Simulation summary

We ran DFT (PBE) on the B2 PtAl (110) surface (6.6 Å slab) and found that its near-Fermi-level density of states (DOS, window half-width ≈ 0.2 eV) is 0.383 states/eV per atom.

We ran DFT (PBE) on the Pt₂Si₃ (0001) surface in P6₃/mmc (18.1 Å slab) and found that its near-Fermi-level density of states (DOS, window half-width ≈ 0.2 eV) is 0.317 states/eV per atom.

When the (11-20) surface of NiCu in P-6m2 (6.2 Å film) is calculated with r2SCAN meta-GGA, the net spin moment is 0.30 μB/atom.

When the (001) surface of FeNi2 in P2/m (18.1 Å film) is calculated with r2SCAN meta-GGA, the near-Fermi-level density of states (DOS, window half-width ≈ 0.2 eV) is 0.799 states/eV per atom, the spin polarization near EF is -64.88 % and the largest single-site spin moment (m_max) is 3.100 μB.